Computed values

* amorphous Ga-Zn-O with Ga:Zn = 5:1, O atom (bonded to 3 Ga at 1.84 to 1.93 Å) (the higher in coupling of 2 such), undefected host, quenched structure no. 2: DFT (r2SCAN) (remark: such values missed their lab check; a learned potential made the glass) quadrupole coupling C_Q of ¹⁷O 5.62 MHz, field-gradient asymmetry η 0.31
* wurtzite-structure ZnO with 25% of its cation sites occupied by Ca, (0001)-oriented film at +1% biaxial strain, single Zn$_{36}$Ca$_{12}$O$_{48}$ special quasirandom structure: r2SCAN+rVV10 (remark: not checked against measurements) longitudinal sound speed along c at open circuit 5.91 km/s
* amorphous InGaZnO4 (cooled at 270 K/ps), Zn atom (bonded to 4 O at 1.89 to 2.09 Å), defect-free, quenched sample 3: DFT (r2SCAN) (remark: such values missed their lab check; a learned potential made the glass) quadrupole coupling C_Q of ⁶⁷Zn 21.3 MHz, field-gradient asymmetry η 0.57
* gaseous Ti(OiPr)2, name: diisopropoxotitanium: r2SCAN-D4//ωB97X-D3(BJ) (remark: the singlet is spin-contaminated, so the true gap is probably about twice this) electronic energy of the singlet relative to the triplet 0.41 eV
* formation of H* and Si* from SiH* on a NiSi(111) slab whose termination exposes both Ni and Si atoms: harmonic transition-state theory on rev-vdW-DF2 (remark: this method missed its lab check on barriers) log10 of the forward rate constant in s⁻¹ (200 °C) 7.5, log10 of the forward rate constant in s⁻¹ (300 °C) 8.5, log10 of the forward rate constant in s⁻¹ (400 °C) 9.2, log10 of the backward rate constant in s⁻¹ (300 °C, per site at unit coverages) 6.0
* otherwise uncovered silicon (001) surface with 2×1 periodicity, reaction SiH2Cl* → SiHCl* + H* (decomposition of an adsorbed fragment; the group's H moves to a surface Si atom that is bonded to its site, and its Si atom bonds to a surface Si atom that is bonded to its site) at neighbouring atoms of two dimers in one row (Si-SiH2Cl and Si-Cl), A = 2.36 nm² per surface cell: HSE06-D3(BJ)//r2SCAN+rVV10 (remark: not checked against measurements; a bare dimer is flat rather than buckled in some state) reaction energy -0.17 eV
* dissociation of adsorbed CH$_3$Cl into adsorbed CH$_3$ and an adsorbed Cl atom on Si-terminated IrSi(011) (axes b < a < c): RPBE//rev-vdW-DF2 activation barrier from the adsorbed reactant 0.86 eV, energy of the transition state relative to the gas-phase reactant 0.92 eV
* wurtzite ZnO (P63mc), Pt on Zn's site, charge +1, spin 1/2, about Cs symmetry, nucleus: Zn with 4 O at 1.96 to 1.97 Å, 3.51 Å from the atom with the most spin, mean of 2 alike: hybrid DFT (HSE06) (remark: the isotropic part lacks core polarization) principal ⁶⁷Zn hyperfine value (smallest in size) -0.01 MHz, principal ⁶⁷Zn hyperfine value (middle in size) -1.55 MHz, principal ⁶⁷Zn hyperfine value (largest in size) -2.54 MHz
* wurtzite aluminum nitride, phosphorus substituting for aluminum (PAl), charge +1, spin 1/2, about Cs symmetry, nucleus: P with 4 N at 1.75 to 1.84 Å, part of the defect and with the most spin: PBEsol on HSE06 geometries (remark: this charge is never the stable one; the isotropic part lacks core polarization; in a test radical the isotropic part was over 25% off the all-electron value) isotropic ³¹P hyperfine coupling a 1034 MHz, axial ³¹P hyperfine coupling b (A∥ = a + 2b) 94.3 MHz
* isolated system of one neutral nitrogen atom and one neutral tungsten atom, spin treatment: unrestricted, state: lowest found: scalar-relativistic Hartree-Fock (remark: unlike r2SCAN's) net number of unpaired spins (0.8 Å apart) 3
* uncovered (110) face of molybdenum, surface Mo atom (bonded to H and 10 Mo, and to O of the adsorbate; 0.1 Å above the adsorbate-free surface's top heavy atom) beside reacted MeOH (split into CH3O (on Mo) and H (on Mo)), θ = 0.89 nm⁻²: RPBE ΔSCF on r2SCAN+rVV10 geometries (remark: other products may be lower) core-level Mo 3d5/2 binding energy (from the Fermi level, calibrated to one measured line) 227.89 eV, core-level Mo 3d5/2 binding-energy shift (relative to the substrate's own line) 0.00 eV
* gas-phase reaction Bi(CF3)3 → Bi(CF3)2 + CF3: a collision-limit estimate on ωB97M-V//PBE0-D3(BJ) (remark: not checked against measurements) log10 of an upper bound on the high-pressure rate constant in s⁻¹ (200 °C) -2.4, log10 of an upper bound on the high-pressure rate constant in s⁻¹ (300 °C) 1.5, log10 of an upper bound on the high-pressure rate constant in s⁻¹ (400 °C) 4.1
* (Y_Hf, V_O) defect pair at the 180° domain wall parallel to (100) in the polar orthorhombic Pca2₁ phase of HfO$_2$, tetragonal distortion in phase across the boundary, polar layers not offset, net charge +1, pair at nonpolar parent coordinates (0.5, 0, 0.5) and (0.25, -0.25, 0.75), O site of coordination number 3, 51 Å² of boundary per pair: PBEsol on r2SCAN+rVV10 geometries (remark: not checked against measurements; the wall slides freely from some places; the fixed cell favours places midway through a step; uncorrected for its images' field, which can attract the wall) binding energy to the wall (positive if they attract) 0.485 eV
* Al1 N1 Ti2 (P6$_3$/mmc), (11-20)-oriented single crystal, current direction [1-100], completely diffuse boundary scattering at the surfaces: r2SCAN + a Boltzmann size-effect model (remark: not checked against measurements; its bulk resistivity comes from a calculation that missed its lab check) thin-film resistivity at 295 K (5 nm thick) 29.6 μΩ cm, thin-film resistivity at 295 K (10 nm thick) 22.8 μΩ cm, thin-film resistivity at 295 K (20 nm thick) 19.1 μΩ cm
* α-cristobalite SiO2(101) with 4.9 single silanols per nm², etch step (*O)3SiH + HF(g) + H2O(g) → (*O)2SiHF + *OH + H2O(g) (HF breaking the Si-O back bond, with H2O as the proton's relay), 1.63 nm² cell: HSE06-D3(BJ)//r2SCAN+rVV10 (remark: not checked against measurements; a better way to the gas may need less) desorption energy of the gaseous product 0.49 eV
* cobalt disilicide (Fm-3m), free-standing (111) nanofilm (thickness 1.74 nm), [10-1] transport at 300 K, 17-atomic-layer slab with two Si-terminated surfaces, each cleaved 1.53 Å above the underlying Si layer: PBEsol on rescaled r2SCAN geometries (remark: not checked against measurements) ballistic conductance per width 16.4 G₀/nm, ballistic conductance per cross-sectional area 0.732 ×10¹⁵ S/m², ratio to the bulk's ballistic conductance per area 0.910, ratio to the bulk's conductivity (at the same constant relaxation time) 0.778